At the MACE-MPA-0 (machine-learned potential) level, HgGeBi2 in I-42d shows a ΔH_f of 0.21 eV atom⁻¹.